DFT results

formula	system	functional	remark	elastic stiffness C44 [GPa]	elastic stiffness C55 [GPa]	elastic stiffness C66 [GPa]
HfO2 in the polar orthorhombic Pca2_1 structure with Se substituted on 3.12% of the anion sites	σ = 0, Hf32O62Se2 simulation cell, monodomain, direction 1 = longest axis, direction 3 = +P defined from the fluorite structure	DFT-LDA	not checked against measurements	57	95	136
polar Pca2₁ ZrO2 containing Ho on 6.25% of cation sites together with compensating O-site vacancies on 1.56% of O sites	zero external stress, one Zr30Ho2O63 SQS supercell, one domain, index 1 for the long axis and 3 for the polar axis, pointing along P relative to fluorite	HSE06 hybrid DFT	not checked against measurements	83	70	107
ZrO2:(Sc,W) in the polar Pca2₁ phase, on 12.5% and 6.25% of cation sites respectively	zero external stress, one Zr26Sc4W2O64 SQS supercell, one domain, index 1 for the long axis and 3 for the polar axis, pointing along P relative to fluorite	HSE06 hybrid DFT	not checked against measurements	82	63	104
aluminum- and scandium-doped Pca2_1 HfO2 with the two dopants on 3.12% and 3.12% of the cation sites respectively and 1.56% of the O sites vacant for charge compensation	zero external stress, one Hf30AlScO63 SQS supercell, one domain, index 1 for the long axis and 3 for the polar axis, pointing along P relative to fluorite	HSE06 hybrid DFT	not checked against measurements	94	76	122
HfO2 in the polar orthorhombic Pca2_1 structure with S substituted on 3.12% of the anion sites	σ = 0, Hf32O62S2 simulation cell, monodomain, direction 1 = longest axis, direction 3 = +P defined from the fluorite structure	DFT (PBEsol)	not checked against measurements	80	91	130
polar orthorhombic (Pca21) Hf0.5Zr0.5O2 with Si on 3.12% of the cation sites and Ce on 3.12% of the cation sites	stress-free, one quasi-random Hf15Zr15SiCeO64 cell, single domain, axis 1 the long one and 3 along the polarization as counted from fluorite	DFT (PBEsol)	not checked against measurements	82	83	118
Hf0.5Zr0.5O2:(Ca,Ta) in the polar Pca2₁ phase, on 6.25% and 12.5% of cation sites respectively	zero external stress, one Hf13Zr13Ta4Ca2O64 SQS supercell, one domain, index 1 for the long axis and 3 for the polar axis, pointing along P relative to fluorite	DFT (PBEsol)	not checked against measurements	81	82	119
polar orthorhombic Hf0.5Zr0.5O2 (Pca2₁) with N on 3.12% of anion sites, charge-compensated by vacancies on 1.56% of O sites	single-domain (111) epitaxial film at -2% in-plane biaxial strain, single Hf16Zr16O61N2 SQS, 1 ∥ long axis, 3 ∥ polarization defined relative to the fluorite phase	r2SCAN meta-GGA	not checked against measurements	87	90	125
polar orthorhombic HfO2 (space group Pca2_1) with 12.5% of the cations replaced by Gd and 6.25% of the anions replaced by F	zero external stress, one Hf28Gd4O60F4 SQS supercell, one domain, index 1 for the long axis and 3 for the polar axis, pointing along P relative to fluorite	HSE06 hybrid DFT	not checked against measurements	87	81	116
polar Pca2₁ ZrO2 containing Ca on 6.25% of cation sites together with compensating O-site vacancies on 3.12% of O sites	single-domain (001) epitaxial film at +2% in-plane biaxial strain, single Zr30Ca2O62 SQS, 1 ∥ long axis, 3 ∥ polarization defined relative to the fluorite phase	r²SCAN+rVV10	not checked against measurements; the polar phase is strongly distorted	52	49	68
polar Pca2₁ ZrO2 containing Y on 12.5% of cation sites together with compensating O-site vacancies on 3.12% of O sites	single-domain (001) epitaxial film at 0% in-plane biaxial strain, single Zr28Y4O62 SQS, 1 ∥ long axis, 3 ∥ polarization defined relative to the fluorite phase	r²SCAN+rVV10	not checked against measurements; a more distorted form of the stress-free polar phase is lower	71	68	99
polar Pca2₁ HfO2 containing La on 6.25% of cation sites together with compensating O-site vacancies on 1.56% of O sites	single-domain (001) epitaxial film at 0% in-plane biaxial strain, single Hf30La2O63 SQS, 1 ∥ long axis, 3 ∥ polarization defined relative to the fluorite phase	r²SCAN+rVV10	not checked against measurements	92	85	120